{"formula": "MgCdS2", "sg": "I-42d", "case": "at a temperature of 300 K", "xc": "r²SCAN", "phonon thermal conductivity (κph) [W/m·K]": 8.4, "monoisotopic lattice thermal conductivity [W/m·K]": 8.6, "κL at 100 nm grain size [W/m·K]": 3.3, "lattice component of thermal diffusivity [mm²/s]": 5.4, "constant-volume volumetric heat capacity ρc_v [MJ/(m³ K)]": 1.56, "anharmonic linewidth/frequency (heat-capacity-weighted, %)": 1.4}
{"formula": "Ba4PtTi2O10", "sg": "Cmce", "case": "at 600 K", "xc": "r²SCAN", "phonon thermal conductivity (κph) [W/m·K]": 1.3, "monoisotopic lattice thermal conductivity [W/m·K]": 1.3, "κL at 100 nm grain size [W/m·K]": 1.2, "lattice component of thermal diffusivity [mm²/s]": 0.48, "constant-volume volumetric heat capacity ρc_v [MJ/(m³ K)]": 2.61, "anharmonic linewidth/frequency (heat-capacity-weighted, %)": 6.4}
{"formula": "Ba2MnNbO6", "sg": "I4/mmm", "case": "at a temperature of 600 K", "xc": "r2SCAN+U", "phononic part of the thermal conductivity for heat flow along the crystallographic a axis [W/m·K]": 3.7, "lattice contribution to the b-axis thermal conductivity [W/m·K]": 3.7, "c-axis lattice thermal conductivity [W/m·K]": 2.5}
{"formula": "CsTlY2S4", "sg": "P-6m2", "case": "at a temperature of 600 K", "xc": "r2SCAN+rVV10", "phonon thermal conductivity (κph) [W/m·K]": 1.3, "monoisotopic lattice thermal conductivity [W/m·K]": 1.3, "κL at 100 nm grain size [W/m·K]": 1.1, "lattice component of thermal diffusivity [mm²/s]": 0.86, "constant-volume volumetric heat capacity ρc_v [MJ/(m³ K)]": 1.50, "anharmonic linewidth/frequency (heat-capacity-weighted, %)": 4.6}